{"compound": "NbWMoSi6(100)", "space_group": "No. 42", "system": "t_film = 6.8 Å", "method": "PBEsol", "density of states within about 0.2 eV of the Fermi level [states/eV per atom]": 0.782}
{"compound": "ordered Sn0.5Ge0.25Si0.25(11-20)", "space_group": "No. 160", "system": "4.3 Å layer with hydrogen surface passivation", "method": "PBE", "electron affinity [eV]": 3.2}
{"compound": "Cs2AgBiI6", "space_group": "Fm-3m", "method": "PBE+D3(BJ)", "volume [Å³/atom]": 44}
{"compound": "CuPt-ordered In2PAs", "space_group": "R3m", "system": "(11-20) surface, 4.2 Å film", "method": "PBEsol", "electron affinity [eV]": 3.6}
{"compound": "Cd6SnSb", "space_group": "P4/mmm", "system": "Pb substituting for Sn, 1 in 4", "method": "r2SCAN+rVV10", "remark": "doubtful", "density of states within about 0.4 eV of the Fermi level [states/eV per atom]": 0.298}
{"compound": "α-cristobalite-like CO2", "method": "PBE", "formation energy [eV/atom]": -0.8}
{"compound": "Pd3P2S8", "space_group": "No. 164", "system": "nanosheet, thickness 1 layer", "method": "PBE0@PBE", "ionization potential [eV]": 7.8}
{"compound": "ordered W0.5Mo0.5Si2", "system": "slab model of the (010) surface, thickness ≈ 8 Å, indexed as {001} in the underlying tetragonal cell, As substituted for the outermost Si", "method": "RPBE", "calculated band gap [eV]": 0.0}
{"compound": "NbSnS4", "space_group": "P2/m", "method": "LDA", "density of states within about 0.2 eV of the Fermi level [states/eV per atom]": 0.442}
{"compound": "spinel CdIn2O4", "method": "PBEsol", "birefringence (extraordinary less ordinary index)": 0.000}
{"compound": "RuIr", "space_group": "No. 166", "method": "LDA", "density of states within about 0.2 eV of the Fermi level [states/eV per atom]": 0.884, "mean Fermi velocity [10⁵ m/s]": 7.103}
{"compound": "ordered In0.25Ga0.25Al0.5P(11-20)", "space_group": "No. 160", "system": "t_film = 5.9 Å", "method": "PBEsol", "calculated band gap [eV]": 0.5}
{"compound": "Ga2AlAsSb2", "space_group": "Imm2", "system": "(100) surface, 4.3 Å film", "method": "HSE06@PBE", "calculated band gap [eV]": 1.4}
{"compound": "rammelsbergite (NiAs2)", "system": "(100) slab, t_film = 7.1 Å", "method": "PBE", "remark": "doubtful: it includes the strain energy of another functional's geometry", "surface energy [J/m2]": 1.2}
{"compound": "wurtzite MgO", "system": "neutral v_O center, +2.25% biaxial (0001) strain, 36-atom supercell, O-rich conditions", "method": "MACE-MPA-0 (machine-learned potential)", "remark": "doubtful: it relaxed to a cell whose proportions differ from the given one's by over 8%", "formation energy [eV]": 6.8}
{"compound": "InGaSSe", "space_group": "R3m", "method": "PBE0@PBE", "calculated smallest direct gap [eV]": 1.672}
{"compound": "Ga2Sc3InN6", "space_group": "No. 8", "method": "PBEsol", "remark": "doubtful", "electron effective mass [m_e]": 0.39}
{"compound": "Ga4C3", "space_group": "R-3m", "system": "(11-20) surface, 8.4 Å film", "method": "PBEsol", "electron affinity [eV]": 4.2}
{"compound": "TiTa(010)", "space_group": "No. 65", "system": "t_film = 4.6 Å", "method": "vdW-DF-cx", "remark": "doubtful: it includes the strain energy of another functional's geometry", "surface energy [J/m2]": 2.4}
{"compound": "FeSbO4", "space_group": "F222", "system": "neutral Sb vacancy, 36-atom cell, from the pure elements", "method": "PBE", "formation energy [eV]": 6.1}
{"compound": "Ta4WC5", "space_group": "No. 71", "method": "PET-MAD-S 1.6 (machine-learned potential)", "volume [Å³/atom]": 11}
{"compound": "RuWN2(11-20)", "space_group": "No. 156", "system": "t_film = 5.6 Å", "method": "LDA", "calculated band gap [eV]": 0.0}
{"compound": "ordered Mg0.5Zn0.5Al2O4", "space_group": "No. 216", "method": "r2SCAN+D3(BJ)-ATM", "shear modulus (Hill average) [GPa]": 109.1, "Young's modulus (Hill average) [GPa]": 278.9, "highest zone-centre vibration of the computed cell [cm⁻¹]": 782.0, "energy of mixing from MgAl2O4 and ZnAl2O4 in the Fd-3m structure [meV/atom]": -1.397, "Poisson's ratio (Hill average)": 0.279, "longitudinal speed of sound in a polycrystal [km/s]": 9.284}
{"compound": "ordered Cd0.4Zn0.6S0.8Se0.2", "space_group": "No. 160", "system": "neutral Se_i center, calculated in a cell of 40 atoms", "method": "HSE06+D4", "calculated widest gap near the Fermi level [eV]": 1.773, "calculated gap between filled and empty levels [eV]": 1.773}
{"compound": "WHfMo2S5Se3", "space_group": "No. 6", "method": "SevenNet-l3i5 (machine-learned potential)", "remark": "doubtful: it includes the strain energy of another functional's geometry", "formation energy [eV/atom]": -0.9}
{"compound": "BeTe(110)", "space_group": "No. 216", "system": "t_film = 13.9 Å", "method": "r2SCAN+D4", "ionization potential [eV]": 5.5}
{"compound": "V4Zn5", "space_group": "No. 139", "system": "In_Zn center (8-fold site), doped with 20% indium", "method": "PBEsol", "lattice constant a [Å]": 8.823, "lattice constant c [Å]": 3.258, "mean distance from the doped site to its 8 nearest neighbours [Å]": 2.745, "change in volume per atom [%]": 5.923}
{"compound": "BiSbSe3", "space_group": "No. 160", "system": "nanosheet, 2-layer", "method": "RPBE+D3", "remark": "doubtful", "electron affinity [eV]": 4.9}
{"compound": "In5PAs4", "space_group": "Cm", "system": "neutral In vacancy (site 4 of 5), 30-atom cell", "method": "LDA", "net spin moment of the cell [μB]": 1.048, "largest spin moment on one atom [μB]": 0.248}
{"compound": "WSTe", "space_group": "No. 160", "system": "nanosheet, 2-layer", "method": "BLYP", "remark": "doubtful", "ionization potential [eV]": 5.5}
{"compound": "Zr2CN", "space_group": "No. 6", "system": "Cl_C center (site 2 of 4), doped with 25% chlorine", "method": "PBEsol", "density of states within about 0.4 eV of the Fermi level [states/eV per atom]": 0.347}
{"compound": "ordered Mg0.5Zn0.5SnO3", "space_group": "No. 146", "system": "neutral v_Sn center (site 1 of 2), calculated in a cell of 40 atoms", "method": "LDA", "net spin moment of the cell [μB]": 4, "largest spin moment on one atom [μB]": 0.540}